Computed values

At the GGA-PBEsol level, SrMgSn [Pnma] shows a shear modulus (Hill average) of 27.81 GPa, a Young's modulus (Hill average) of 67.60 GPa, a Poisson's ratio (Hill average) of 0.215, a longitudinal speed of sound in a polycrystal of 4.155 km/s, a transverse speed of sound in a polycrystal of 2.502 km/s and an elastic Debye temperature of 268.9 K.

At the HSE level, GaIn₂P₃ [No. 156] shows a volume of 24 Å³ per atom.

At the r2SCAN+D3(BJ) level, ordered InGaTe₁.₅Se₁.₅ [No. 8] shows a calculated band gap of 0.7 eV.

At the MACE-MPA-0 (machine-learned potential) level, Ag₄Pd₅ [No. 139] shows a bulk modulus of 114 GPa.

According to mBEEF, InZnRh₂ [No. 123] (+2% biaxial strain in the (110) plane, other dimensions held) has a density of states within about 0.2 eV of the Fermi level of 0.321 states/eV per atom, a mean Fermi velocity of 6.479 10⁵ m/s, an energy relative to the unstrained cell of 17.03 meV/atom and a mean in-plane stress, positive in tension of 8.578 GPa.

According to PET-OMat-S (machine-learned potential), Pt₂Mn₃ [No. 123] (on the lattice of Mn3Ni2) (remark: doubtful: it relaxed to a cell whose proportions differ from the given one's by over 8%; without LO-TO splitting) has a top optical phonon of 324 cm⁻¹.

According to HSE, Ti3VC3N [Amm2] has a calculated band gap of 0.0 eV.

According to DFT-LDA, Cu₂HfSc₃ [No. 123] has a calculated band gap of 0.0 eV.

At the PET-OMat-S (machine-learned potential) level, ordered AlP₀.₈Sb₀.₂ [No. 82] shows a volume of 22 Å³ per atom.

According to GGA-PBEsol, Ba₂HFCl₂ [No. 115] (remark: doubtful) has a hole mass (harmonic mean over directions) of 3.027 m_e.

According to SCAN+rVV10, Al₅N₂SbP₂ [No. 8] has a density of states within about 0.4 eV of the Fermi level of 0.096 states/eV per atom.

According to PET-OMat-S (machine-learned potential), FeCoPt2Ni4 [C222] has a bulk modulus of 115 GPa.